First-principles data

- Si(111), with one OH on each top Si atom, reaction O-H* + AlMe3 → O-AlMe2* + CH4 (first ligand exchange), 1.15 nm² cell: transition-state theory on HSE06-D3(BJ)//r2SCAN+rVV10 (remark: r2SCAN+rVV10 missed its lab check on barriers) common logarithm of the reaction rate in s⁻¹ per open site under 1 Torr of reactant gas at 400 °C 4.2, log10 of the rate constant (s⁻¹) for reaction from the adsorbed state at 100 °C 7.8, log10 of the rate constant (s⁻¹) for reaction from the adsorbed state at 200 °C 8.8, log10 of the rate constant (s⁻¹) for reaction from the adsorbed state at 300 °C 9.5, log10 of the rate constant (s⁻¹) for reaction from the adsorbed state at 400 °C 10.0
- amorphous SiO2 with 4.1 F per nm², ligand transfer F* + Ga(CH3)3 → CH3* + GaF(CH3)2, which hands CH3 to a top Si atom (originally bonded to 3 O and 1 F), 1.45 nm² cell: transition-state theory on ωB97M-V//r2SCAN+rVV10 (remark: r2SCAN+rVV10 missed its lab check on barriers; one patch of a glass that a learned potential made; the surface is metastable, as it has a lower form) log10 of the gas-surface reaction rate per open site in s⁻¹ at 1 Torr and 150 °C, gas phase as the initial state -11.2, log10 of the gas-surface reaction rate per open site in s⁻¹ at 1 Torr and 250 °C, gas phase as the initial state -9.3, log10 of the gas-surface reaction rate per open site in s⁻¹ at 1 Torr and 350 °C, gas phase as the initial state -7.9, log10 of the rate constant (s⁻¹) from the adsorbed state at 150 °C -6.4, log10 of the rate constant (s⁻¹) from the adsorbed state at 250 °C -3.2, log10 of the rate constant (s⁻¹) from the adsorbed state at 350 °C -1.0